Calculated properties

Q: What does r²SCAN give for nitrogen incorporated on the oxygen sublattice in ferroelectric orthorhombic HfO2 (O site, CN = 3 (Hf), d_avg = 2.10 Å, M = 1 μB (q = +4), 0 μB (q = +3)) (remark: it has rearranged away from the named sites; one charge is never the lowest (negative U); such barriers missed their lab check, and real ones can be far lower)?
A: The classical h⁺ capture barrier (CCD curve crossing, q_initial = +3) is 0.21 eV.

Q: What does HISS give for Pd on Ti's site in rutile TiO2 (P42/mnm) (net spin 1 μB at charge -1 and 2 μB at charge -2) (remark: depends on the cell's size; from an extrapolated curve; such barriers missed their lab check, and real ones can be far lower)?
A: The classical activation energy for electron capture at charge -1, from the CC diagram is 0.03 eV.

Q: What does HSE06 give for the vacancy–manganese complex (V_{N}–Mn_{Ga}) in wurtzite GaN (P63mc) (total spin moment of 5 μB in the 0 charge state and 4 μB in the -1 charge state) (remark: such barriers missed their lab check, and real ones can be far lower)?
A: The classical activation energy for electron capture at charge 0, from the CC diagram is 0.12 eV, the ΔEb for e⁻ capture (Marcus), initial charge state 0 is 0.12 eV, the classical h⁺ capture barrier (CCD curve crossing, q_initial = -1) is 2.37 eV and the Marcus barrier for hole capture in charge state -1 is 1.97 eV.

Q: What does HSE06 give for In on Si's site next to Zn on Si's site in diamond cubic Si (Fd-3m) (net spin 1 μB at charge 0 and 0 μB at charge -1) (remark: from an extrapolated curve; such barriers missed their lab check, and real ones can be far lower)?
A: The classical activation energy for electron capture at charge 0, from the CC diagram is 1.70 eV.

Q: What does DD-r²SCAN give for a vacancy of Hf in HfZrO4 (Pc) (net spin 1 μB at charge -3 and 0 μB at charge -4) (remark: one charge is never the lowest (negative U); the carrier changes its orbital on the way; the host also self-traps holes; from an extrapolated curve; such barriers missed their lab check, and real ones can be far lower)?
A: The classical h⁺ capture barrier (CCD curve crossing, q_initial = -4) is 0.05 eV.

Q: What does HSE06 give for the oxygen self-interstitial in cubic Y2O3 (total spin moment of 1 μB in the -1 charge state and 0 μB in the -2 charge state) (remark: one charge is never the lowest (negative U); the host also self-traps holes; from an extrapolated curve; such barriers missed their lab check, and real ones can be far lower)?
A: The classical h⁺ capture barrier (CCD curve crossing, q_initial = -2) is 0.06 eV.

Q: What does DD-r²SCAN give for Mo on Si's site in 3C-SiC (F-43m) (net spin 1 μB at charge +1 and 2 μB at charge 0) (remark: from an extrapolated curve; such barriers missed their lab check, and real ones can be far lower)?
A: The classical h⁺ capture barrier (CCD curve crossing, q_initial = 0) is 0.76 eV.

Task: estimate the r²SCAN result for the vacancy–carbon complex (V_{Al}–C_{N}) in w-AlN (spin magnetic moments of 0 and 1 μB in charge states 0 and -1, respectively, metastable in charge state -1) (remark: it has rearranged away from the named sites; one charge is never the lowest (negative U); the same atoms are lower as another defect; such barriers missed their lab check, and real ones can be far lower).
Answer: classical activation energy for electron capture at charge 0, from the CC diagram 0.13 eV, ΔEb for e⁻ capture (Marcus), initial charge state 0 0.09 eV, classical h⁺ capture barrier (CCD curve crossing, q_initial = -1) 2.39 eV and Marcus barrier for hole capture in charge state -1 1.83 eV